Compound  Symmetry  System  Theory  Remark  Result
Ru2Al3  I4/mmm, #139  disorder due to antisite defects, long-range order parameter S = 0.90, with 1 fully ordered and 0 fully disordered, static lattice, directionally averaged  r2SCAN + Kubo-Greenwood on PBEsol geometries  not checked against measurements; run without spin, though such a defect may be magnetic  residual resistivity 208 μΩ cm
splitting of cyclo[C(CH2CH3)(SiH2)CHCHCHCH] into cyclo[C(CH2CH3)(SiH)CHCHCHCH] and atomic hydrogen on silicon-terminated IrSi(011) (all species adsorbed, axes b < a < c)  -  -  rev-vdW-DF2  this method missed its lab check; the saddle has no imaginary mode on a rigid slab  activation barrier from the adsorbed reactant 0.16 eV
gas-phase dissociative ionization e⁻ + MoCl5(OMe2) → MoCl5 + Me2O⁺ + 2 e⁻  -  -  B2GP-PLYP-D3(BJ)//ωB97X-D3(BJ)  not checked against measurements  thermochemical threshold energy at 0 K 10.55 eV
amorphous silicon oxycarbide with 9% C and no H (modelled as Si42C10O64)  -  reaction Si-C + HF → Si-F + H-C of one molecule with one Si-C bond, at one 1.97 Å bond picked for a low transition state, with the attacked Si bonded to 2 O and 2 C, and the leaving C to 4 Si at angles of 84°, 104° and 129° to the bond, in the product  r2SCAN+rVV10  the glass is a bond-switching model  distance from the attacked Si to the leaving C 3.16 Å; distance from the attacked Si to the molecule's F 1.63 Å; distance from the molecule's F to the transferred H 1.63 Å; distance from the leaving C to the transferred H 1.09 Å
*SiF2N(CH3)2 → *SiFN(CH3)2 + *F on NiSi2(111) (Si-terminated)  -  -  harmonic transition-state theory on optB88-vdW//rev-vdW-DF2  the same calculation in rev-vdW-DF2 missed its lab check on barriers  log10 of the forward rate constant in s⁻¹ (200 °C) 4.5; log10 of the forward rate constant in s⁻¹ (300 °C) 5.9; log10 of the forward rate constant in s⁻¹ (400 °C) 7.0; log10 of the backward rate constant in s⁻¹ (300 °C, per site at unit coverages) 5.6
the reaction CH3OH* → CH2OH* + H* on Co/Si-terminated CoSi(100)  -  -  rev-vdW-DF2  -  C-H distance in the transition state (breaking bond) 1.75 Å; magnitude of the transition state's imaginary frequency (rigid slab) 598 cm-1; net Bader charge on the adsorbate in the transition state -0.13 e; zero-point correction to the forward barrier -0.17 eV
hafnium nitride (HfN)  Fm-3m, #225  O_{i} center, most favorable position, O surrounded by 4 Hf and 4 N atoms  r²SCAN  rough, from a coarse k-mesh  relaxation volume 11.5 Å³
free-standing HfO2 slab (parent phase: polar orthorhombic Pca21, orientation: (011), cation layers: 8)  -  [001] polar axis, 1×2 in-plane cell, 1 F⁻ per 74 Å² cell added to the positive side, each paired with one F replacing O on the negative side  r2SCAN+rVV10  the same calculation in HSE06 missed its lab check; the k-mesh can miss a band edge  ionisation energy (from the bulk band edge, polarization's positive face) 7.28 eV; ionisation energy (from the bulk band edge, polarization's negative face) 7.67 eV
molecular O2 at an interstitial site in a-In-Zn-O (In:Zn atomic ratio 1:1)  -  Fermi level at the CBM, referenced to gas-phase O2  HSE06 (relaxed in HSE06)  a learned potential made the glass; not checked against measurements, and a related check on crystals missed; without dispersion  standard deviation over sites beside voids of the formation energy (charge 0) 0.62 eV; standard deviation over sites beside voids of the formation energy (charge -1) 0.28 eV; standard deviation over sites beside voids of the formation energy (charge -2) 0.20 eV
4H-silicon carbide  P6_3mc, #186  O_{C}–N_{C}, 4H polytype, charge +1, on the C site with 4 Si at 1.89 Å, atom: Si with 1 O at 1.83 Å, 2 C at 1.87 Å and 1 Si at 2.41 Å, 1.8 Å from the defect  PBEsol ΔSCF on r2SCAN geometries  such values missed their lab check; the frozen core may make Si's shifts 10 to 20% too large  core-level Si 2p binding-energy shift (relative to the same site in the perfect crystal) 0.93 eV; core-level Si 2p binding-energy shift (relative to the mean over Si's sites in the perfect crystal) 0.95 eV
aqueous reaction HF + H6O9Si3 (SMILES O[Si]1(O)O[Si](O)(O)O[Si](O)(O)O1) → Si(OH)3(OSi(OH)2(OSiF(OH)2))  -  1 M undissociated species in pure water, implicit solvent only  ωB97M-V/C-PCM//B3LYP-D4  checked against only a few measurements  Gibbs energy of reaction at 25 °C -15.2 kJ/mol
gaseous AlBr3(CO)⁻  -  doublet, anion of: tribromo(carbonyl)aluminium  ωB97X-D3(BJ)  -  zero-point energy 0.274 eV; lowest harmonic wavenumber 53 cm-1; highest harmonic wavenumber 1913 cm-1